Simulation summary

1. clean hexagonal La2O3(0001) after uptake of 3.3 HBr/nm², removal of one surface atom as H2O(g), surface area of 1.20 nm² per cell: RPBE//r2SCAN+rVV10 (remark: not checked against measurements; a rebuilt layer, which a real surface needn't reach; an upper bound) energy cost of removal at the easiest site found, with any ligands abstracted from the surface 2.14 eV
2. H-terminated 4H-SiC(000-1) (one H per top C) with 9.2 H per nm² replaced by F, removal of one surface atom as SiF(g), surface area of 0.98 nm² per cell: rev-vdW-DF2//r2SCAN+rVV10 (remark: not checked against measurements; a rebuilt layer, which a real surface needn't reach; an upper bound; on the hexagonally stacked one of this polytype's two terraces; this coverage is unstable against its neighbours, or a lower structure was missed) energy cost of removal at the easiest site found, with any ligands abstracted from the surface 7.17 eV
3. clean Si0.5Ge0.5(100)-p(2×2) with asymmetric dimers after uptake of 13.1 F/nm², removal of one surface atom as SiF4(g), surface area of 1.23 nm² per cell: rev-vdW-DF2//r2SCAN+rVV10 (remark: not checked against measurements; a rebuilt layer, which a real surface needn't reach; an upper bound; one random arrangement of the alloy) energy cost of removal at the easiest site found, with any ligands abstracted from the surface 1.76 eV
4. initially unpassivated ZrN(100) with oxygen adsorbed to an areal density of 7.2 atoms/nm², removal of one surface atom as Zr(g), surface area of 0.84 nm² per cell: rev-vdW-DF2//r2SCAN+rVV10 (remark: not checked against measurements; a rebuilt layer, which a real surface needn't reach; an upper bound; the slab may be too thin) energy cost of removal at the easiest site found, with any ligands abstracted from the surface 11.19 eV
5. initially bare rutile GeO2(110), after replacing 3.7 O per nm² by 2 Br each, removal of one surface atom as GeBr4(g), 1.07 nm² cell: RPBE//r2SCAN+rVV10 (remark: not checked against measurements; a rebuilt layer, which a real surface needn't reach; an upper bound; sensitive to the slab's thickness; this coverage is unstable against its neighbours, or a lower structure was missed) energy cost of removal at the easiest site found, with any ligands abstracted from the surface -1.06 eV
6. rearranged model of NH2- and NH-bearing amorphous Si3N4 with HF adsorbed at an areal density of 6.9 nm⁻², removal of one surface atom as SiF4(g), surface area of 1.16 nm² per cell: RPBE//r2SCAN+rVV10 (remark: not checked against measurements; a rebuilt layer, which a real surface needn't reach; an upper bound; one patch of a glass that a learned potential made; the starting surface has a lower form) energy cost of removal at the easiest site found, with any ligands abstracted from the surface 4.19 eV
7. initially bare InP(110), after adsorbing 2.7 Cl per nm², removal of one surface atom as InCl3(g), 1.47 nm² cell: HSE06//r2SCAN+rVV10 (remark: not checked against measurements; a rebuilt layer, which a real surface needn't reach; an upper bound) energy cost of removal at the easiest site found, with any ligands abstracted from the surface 4.51 eV
8. HF-covered rutile SnO2(110) (7.0 HF/nm², initially bare), removal of one surface atom as H2O(g), surface area of 1.29 nm² per cell: HSE06//r2SCAN+rVV10 (remark: not checked against measurements; an upper bound; sensitive to the slab's thickness) energy cost of removal at the easiest site found, with any ligands abstracted from the surface 0.75 eV